{"formula": "scandium trialuminide (Al3Sc)", "sg": "Pm-3m", "case": "iodine interstitial (I(i)), I takes a site of Al and pushes that atom out, under 1 bar of I2, if no compound forms", "xc": "r2SCAN", "remark": "not checked against measurements; the small cell strains the interstitial, raising its energy", "common logarithm of the equilibrium I-to-host atom ratio in solid solution at 100 °C": -79.7, "common logarithm of the equilibrium I-to-host atom ratio in solid solution at 400 °C": -46.1, "common logarithm of the equilibrium I-to-host atom ratio in solid solution at 800 °C": -30.5}
{"formula": "copper (Cu)", "sg": "Fm-3m", "case": "I–vacancy complex, vacancies in equilibrium, under 1 bar each of HI and H2, if no compound forms", "xc": "r2SCAN+rVV10 on rescaled r2SCAN geometries", "remark": "not checked against measurements", "common logarithm of the equilibrium I-to-host atom ratio in solid solution at 100 °C": -44.7, "common logarithm of the equilibrium I-to-host atom ratio in solid solution at 400 °C": -27.1, "common logarithm of the equilibrium I-to-host atom ratio in solid solution at 800 °C": -18.8}